Computed values

Within PBE+D3(BJ), ordered MoReS2.5Se1.5 (Cm) is found to have a shortest distance from Se to its first shell of neighbours of 2.505 Å and a longest distance from Se to its first shell of neighbours of 2.541 Å.
NbWSe4 (C2/m) was studied in PBE+D3(BJ), where its shortest distance from Se to its first shell of neighbours equals 2.535 Å and its longest distance from Se to its first shell of neighbours equals 2.596 Å.
Within rev-vdW-DF2, ordered GeS0.125Se0.875 (Pm) is found to have a shortest distance from Se to its first shell of neighbours of 2.578 Å and a longest distance from Se to its first shell of neighbours of 2.608 Å.
Within r2SCAN, SnHgSeTe (Pmm2) (+4.5% uniaxial strain along [010]) (remark: doubtful) is found to have a shortest distance from Se to its first shell of neighbours of 2.725 Å.
TaMoSe4 (P2/m) was studied in rev-vdW-DF2, where its shortest distance from Se to its first shell of neighbours equals 2.564 Å and its longest distance from Se to its first shell of neighbours equals 2.593 Å.
Within rev-vdW-DF2, ordered SnS0.375Se0.375Te0.25 (Pm) is found to have a shortest distance from Se to its first shell of neighbours of 2.760 Å and a longest distance from Se to its first shell of neighbours of 2.830 Å.
Within PBEsol, Cu3PS2Se2 (C2) is found to have a shortest distance from Se to its first shell of neighbours of 2.277 Å and a longest distance from Se to its first shell of neighbours of 2.414 Å.
Within LDA, Fe3Ni3Se8 (C2/m) is found to have a shortest distance from Se to its first shell of neighbours of 2.293 Å and a longest distance from Se to its first shell of neighbours of 2.468 Å.
BiSbSeTe2 (Cm) was studied in PBE+D3(BJ), where its shortest distance from Se to its first shell of neighbours equals 2.847 Å and its longest distance from Se to its first shell of neighbours equals 3.102 Å.
Within rev-vdW-DF2, ordered GeS0.25Se0.75 (Pm) is found to have a shortest distance from Se to its first shell of neighbours of 2.585 Å and a longest distance from Se to its first shell of neighbours of 2.603 Å.
Within PBE+D3(BJ), ordered WS0.75Se1.25 (Cm) is found to have a shortest distance from Se to its first shell of neighbours of 2.525 Å and a longest distance from Se to its first shell of neighbours of 2.542 Å.
SbSeS (C2/m) was studied in PBE+D3(BJ), where its shortest distance from Se to its first shell of neighbours equals 2.389 Å and its longest distance from Se to its first shell of neighbours equals 2.823 Å.